First-principles data

HISS predicts that an N dangling bond bonded to two Ga and one Al, close to the interface of Si$_3$N$_4$ on polar Al$_{0.25}$Ga$_{0.75}$N faces (1.0 Å into the Al0.25Ga0.75N from interface 2, the N face, (000-1), of Al0.25Ga0.75N against Si3N4, total charge 0, reaction: N-H + H′2 → N-H′ + HH′) (remark: one path at one site in one model; an end point may not be fully relaxed; the path dips below its end; not checked against measurements) has a final-state energy relative to the isolated neutral passivated site and gas-phase H$_2$ of 0.81 eV. HISS gives a near-interface N dangling bond with three Ga back bonds for Si$_3$N$_4$ on polar-oriented GaN (0.8 Å into the GaN from interface 2, the N face, (000-1), of GaN against Si3N4, total charge 0, reaction: N-H + H′2 → N-H′ + HH′) (remark: one path at one site in one model; an end point may not be fully relaxed; not checked against measurements) a final-state energy relative to the isolated neutral passivated site and gas-phase H$_2$ of 0.34 eV. HISS predicts that an O dangling bond (backed by one Si) near the interface of SiO2 on Si0.75Ge0.25(001) strained to Si (5.3 Å into the amorphous SiO2 from interface 1, total charge 0, reaction: O-H + H′2 → O-H′ + HH′) (remark: one path at one site in one model; the products have a lower arrangement; the same calculation in HSE06 missed its lab check) has a final-state energy relative to the isolated neutral passivated site and gas-phase H$_2$ of 0.05 eV. RPBE predicts that near-interface trivalent germanium (two Ge back bonds, one O back bond), GeO$_2$ on Ge(001) (0.9 Å into the Ge from interface 1, total charge 0, reaction: Ge-H + H′2 → Ge-H′ + HH′) (remark: one path at one site in one model; an end point may not be fully relaxed; the path dips below its end; not checked against measurements) has a final-state energy relative to the isolated neutral passivated site and gas-phase H$_2$ of 0.51 eV.